Formula, Symmetry, Theory, Bulk modulus B [GPa], measured
Ra₃SbO, "Pm-3m, No. 221", r2SCAN+rVV10, 40, -
ZnAlSbTe, "R3m, No. 160", r2SCAN+rVV10, 54, -
TiNb3O6, R-3, r2SCAN+U, 164, -
MnGe₂, "I4/mcm, No. 140", DFT (r2SCAN), 88, -
Sc₂CoCuSn₂, "P3m1, No. 156", DFT (r2SCAN), 88, -
hcp Y, -, DFT (r2SCAN), 41, bulk modulus = 41.2 GPa (hexagonal)
TiV3N4, Pm-3m, DFT (r2SCAN), 281, -
Cs3OsO4, Pnma, DFT (r2SCAN), 29, -
KNaGeO₃, "Pna2₁, No. 33", DFT (r2SCAN), 50, -
Y₆AlSi₂, "P-62m, No. 189", DFT (r2SCAN), 64, -
Ca₂Cu₃O₅, "Cmmm, No. 65", r2SCAN+U, 127, -
ordered Hg₀.₂₅Zn₀.₇₅Se, "P-43m, No. 215", r2SCAN+rVV10, 64, -